Calculated properties

Calculations on interstitial B at the Σ3 (111)[1-10] symmetric tilt grain boundary in fluorite NiSi2 (one solute atom per 0.88 nm²) with DFT (PBEsol) (remark: not checked against measurements) yield an energy of the solute at its most stable segregation site minus that at an interstitial site in bulk NiSi₂ of -3.36 eV. With r2SCAN meta-GGA, we obtain for interstitial C at the metastable form of the coincidence interface of Si-terminated NiSi2(111) with N-terminated TiN(111) (one solute atom per 0.88 nm², matched at 7:12 surface cells, rotated by 10.9°, TiN strained by -2.8% and -2.8%) (remark: not checked against measurements; an idealized interface, with no sites tried inside the TiN; the clean interface may be only metastable) an energy of the solute at its most stable segregation site minus that at an interstitial site in bulk NiSi₂ of -2.33 eV.